DFT results

r²SCAN+rVV10 predicts that polar orthorhombic (Pca21) Hf0.5Zr0.5O2 with Sc on 12.5% of the cation sites and compensating vacancies on 3.12% of the O sites ((111) film at -2% biaxial strain, one quasi-random Hf14Zr14Sc4O62 cell, single domain, axis 1 the long one and 3 along the polarization as counted from fluorite) (remark: not checked against measurements; the polar phase is strongly distorted) has a piezoelectric constant e31 of 1.59 C/m², a piezoelectric constant e32 of -1.84 C/m², a piezoelectric constant e15 of 0.38 C/m² and a piezoelectric constant e24 of 1.19 C/m². DFT (LDA) predicts that polar orthorhombic ZrO2 whose cation sites are 12.5% Gd and 6.25% Si, with 3.12% of the O sites vacant to compensate (fully relaxed, one Zr26Gd4Si2O62 special quasirandom structure (SQS), single-domain, x_1 along the long axis and x_3 along P, with P referenced to fluorite) (remark: not checked against measurements; the polar phase is strongly distorted) has a piezoelectric constant e31 of 0.77 C/m², a piezoelectric constant e32 of -0.42 C/m², a piezoelectric constant e15 of 0.21 C/m² and a piezoelectric constant e24 of 0.74 C/m². r²SCAN+rVV10 predicts that polar Pca2₁ ZrO2 containing Gd on 18.8% of cation sites together with compensating O-site vacancies on 4.69% of O sites (fully relaxed, one Zr26Gd6O61 special quasirandom structure (SQS), single-domain, x_1 along the long axis and x_3 along P, with P referenced to fluorite) (remark: not checked against measurements; the polar phase is strongly distorted; a more distorted form of the stress-free polar phase is lower; linear only in small strains) has a piezoelectric constant e31 of 0.18 C/m², a piezoelectric constant e32 of -0.50 C/m², a piezoelectric constant e15 of 0.11 C/m² and a piezoelectric constant e24 of 0.75 C/m². r²SCAN+rVV10 predicts that polar Pca2₁ ZrO2 containing Mg on 3.12% of cation sites together with compensating O-site vacancies on 1.56% of O sites ((001) film, -3% biaxial strain, Zr31MgO63 SQS cell, single domain, axis 1 = long axis, axis 3 ∥ P (fluorite reference)) (remark: not checked against measurements) has a piezoelectric constant e31 of -0.21 C/m², a piezoelectric constant e32 of -2.23 C/m², a piezoelectric constant e15 of 0.05 C/m² and a piezoelectric constant e24 of 0.93 C/m². DFT-PBEsol predicts that polar Pca2₁ HfO2 containing Sr on 3.12% of cation sites together with compensating O-site vacancies on 1.56% of O sites ((111) film, +3% biaxial strain, Hf31SrO63 SQS cell, single domain, axis 1 = long axis, axis 3 ∥ P (fluorite reference)) (remark: not checked against measurements) has a piezoelectric constant e31 of -3.31 C/m², a piezoelectric constant e32 of -2.12 C/m², a piezoelectric constant e15 of -0.66 C/m² and a piezoelectric constant e24 of 0.54 C/m². DFT-r2SCAN gives wurtzite GaN with Ca on 33.3% of the cation sites and Ta on 16.7% of the cation sites (stress-free, one quasi-random Ga24Ca16Ta8N48 cell, single domain) (remark: not checked against measurements) a piezoelectric constant e31 of -0.28 C/m², a piezoelectric constant e15 of -0.22 C/m² and a piezoelectric constant e31,f of a clamped film of -0.78 C/m². DFT-PBEsol predicts that wurtzite Al0.75Sc0.25N with Si on 6.25% of the cation sites and compensating vacancies on 2.08% of the cation sites ((0001) film at +3% biaxial strain, one quasi-random Al32Sc12Si3N48 cell, single domain) (remark: not checked against measurements) has a piezoelectric constant e31 of -0.47 C/m², a piezoelectric constant e15 of -0.09 C/m² and a piezoelectric constant e31,f of a clamped film of -4.50 C/m². DFT-PBEsol gives wurtzite Al0.75Sc0.25N:Zr with 6.25% cation-site substitution and 2.08% of cation sites vacant for charge compensation ((0001) layer biaxially strained by +3%, one quasi-random Al32Sc12Zr3N48 structure, one polar domain) (remark: not checked against measurements) a piezoelectric constant e31 of -0.72 C/m², a piezoelectric constant e15 of -0.06 C/m² and a piezoelectric constant e31,f of a clamped film of -4.63 C/m². DFT-PBEsol predicts that wurtzite-structure AlN with 41.7% of its cation sites occupied by Sc ((0001) layer biaxially strained by +2%, one quasi-random Al28Sc20N48 structure, one polar domain) (remark: not checked against measurements) has a piezoelectric constant e31 of -0.97 C/m², a piezoelectric constant e15 of -0.09 C/m² and a piezoelectric constant e31,f of a clamped film of -7.36 C/m². DFT-HSE06 predicts that polar Pca2₁ ZrO2 containing Mg on 9.38% of cation sites together with compensating O-site vacancies on 4.69% of O sites (fully relaxed, one Zr29Mg3O61 special quasirandom structure (SQS), single-domain, x_1 along the long axis and x_3 along P, with P referenced to fluorite) (remark: not checked against measurements; a more distorted form of the stress-free polar phase is lower) has a piezoelectric constant e31 of -0.51 C/m², a piezoelectric constant e32 of -0.97 C/m², a piezoelectric constant e15 of 0.09 C/m² and a piezoelectric constant e24 of 0.78 C/m². DFT-PBEsol gives the polar Pca2₁ phase of Hf0.5Zr0.5O2 with 12.5 cat.% C (fully relaxed, one Hf14Zr14C4O64 special quasirandom structure (SQS), single-domain, x_1 along the long axis and x_3 along P, with P referenced to fluorite) (remark: not checked against measurements) a piezoelectric constant e31 of 1.24 C/m², a piezoelectric constant e32 of -1.40 C/m², a piezoelectric constant e15 of -0.05 C/m² and a piezoelectric constant e24 of 1.16 C/m². DFT-HSE06 gives polar orthorhombic (Pca21) HfO2 with In on 18.8% of the cation sites and compensating vacancies on 4.69% of the O sites (stress-free, one quasi-random Hf26In6O61 cell, single domain, axis 1 the long one and 3 along the polarization as counted from fluorite) (remark: not checked against measurements; the polar phase is strongly distorted) a piezoelectric constant e31 of -0.68 C/m², a piezoelectric constant e32 of -0.54 C/m², a piezoelectric constant e15 of 0.06 C/m² and a piezoelectric constant e24 of 0.82 C/m². DFT-PBEsol predicts that polar orthorhombic (Pca21) ZrO2 with Be on 3.12% of the cation sites and compensating vacancies on 1.56% of the O sites ((001) film at -2% biaxial strain, one quasi-random Zr31BeO63 cell, single domain, axis 1 the long one and 3 along the polarization as counted from fluorite) (remark: not checked against measurements) has a piezoelectric constant e31 of -0.63 C/m², a piezoelectric constant e32 of -1.90 C/m², a piezoelectric constant e15 of 0.13 C/m² and a piezoelectric constant e24 of 0.89 C/m². r²SCAN+rVV10 gives polar orthorhombic (Pca21) ZrO2 with Y on 6.25% of the cation sites, Si on 3.12% of the cation sites and compensating vacancies on 1.56% of the O sites (stress-free, one quasi-random Zr29Y2SiO63 cell, single domain, axis 1 the long one and 3 along the polarization as counted from fluorite) (remark: not checked against measurements) a piezoelectric constant e31 of -0.57 C/m², a piezoelectric constant e32 of -1.23 C/m², a piezoelectric constant e15 of 0.09 C/m² and a piezoelectric constant e24 of 0.84 C/m². DFT-PBEsol gives the polar Pca2₁ phase of ZrO2 with 25 cat.% Ti (fully relaxed, one Zr24Ti8O64 special quasirandom structure (SQS), single-domain, x_1 along the long axis and x_3 along P, with P referenced to fluorite) (remark: not checked against measurements) a piezoelectric constant e31 of -4.74 C/m², a piezoelectric constant e32 of -3.37 C/m², a piezoelectric constant e15 of -1.01 C/m² and a piezoelectric constant e24 of 0.85 C/m². DFT-PBEsol gives polar orthorhombic (Pca21) Hf0.5Zr0.5O2 with Er on 18.8% of the cation sites and compensating vacancies on 4.69% of the O sites (stress-free, one quasi-random Hf13Zr13Er6O61 cell, single domain, axis 1 the long one and 3 along the polarization as counted from fluorite) (remark: not checked against measurements; a more distorted form of the stress-free polar phase is lower) a piezoelectric constant e31 of 0.19 C/m², a piezoelectric constant e32 of -0.68 C/m², a piezoelectric constant e15 of 0.11 C/m² and a piezoelectric constant e24 of 0.76 C/m².